DFT results

r²SCAN run on Ta3V3B8 in Cm finished: electronic density of states near the Fermi level (within about 0.4 eV) = 0.327 states/eV per atom